First-principles data

* S2 Se2 V1 W1, two-dimensional (2D) nanosheet: PBEsol enthalpy of formation -0.78 eV/atom
* Ge1 O4 Si1 (space group #31): LAK (remark: doubtful: it includes the strain energy of another functional's geometry) enthalpy of formation -2.32 eV/atom
* CsAlBr4 (space group Pnma): PBE enthalpy of formation -1.56 eV/atom
* Bi2 S1 Sb2 Se1 Te4 (space group #8): MACE-MPA-0+D3(BJ) (machine-learned potential) enthalpy of formation -0.25 eV/atom
* Br1 P1 Pd1 (space group #19): PET-OMAD-S (machine-learned potential) enthalpy of formation -0.21 eV/atom
* skippenite (Bi2Se2Te) (space group R-3m): rev-vdW-DF2 enthalpy of formation -0.32 eV/atom [expt.: formation enthalpy = -128 kJ/mol, or -0.265 eV/atom]
* Al3 C3 In1 (space group #187): PBE+D3 (remark: doubtful: it includes the strain energy of another functional's geometry) enthalpy of formation 0.28 eV/atom
* Cr1 Mo2 N6 Ti3 (space group #174): AM05 (remark: doubtful: it includes the strain energy of another functional's geometry) enthalpy of formation -1.17 eV/atom
* HfWO4 (space group Cmmm): r2SCAN+rVV10 (remark: doubtful: it includes the strain energy of another functional's geometry) enthalpy of formation -2.80 eV/atom
* KNaAg4S3 (space group Cm): LDA (remark: doubtful: it includes the strain energy of another functional's geometry) enthalpy of formation -0.47 eV/atom
* Ga1 Lu1 O3 (space group #161): MACE-MPA-0 (machine-learned potential) enthalpy of formation -2.87 eV/atom
* NaAlSSe (space group R3m): r2SCAN (remark: doubtful: it includes the strain energy of another functional's geometry) enthalpy of formation -1.26 eV/atom